Calculated properties

r²SCAN+rVV10 and r²SCAN run on indium(I) iodide (space group #63) finished: most intense Raman peak = 89 cm^-1, area % of the strongest Raman peak = 57, Raman scattering efficiency of the most intense mode = 9300 ×10⁻⁹ per cm per sr, combined scattering efficiency of all Raman-active modes = 16000 ×10⁻⁹ per cm per sr, mean ε∞ = 9.10 [lab value: electronic permittivity = 7.7]